Q: What does GGA-PBEsol give for LaRh<sub>2</sub>Ge<sub>2</sub> (#139)?
A: The electron-phonon resistivity at 300 K is 25.3 μΩ-cm.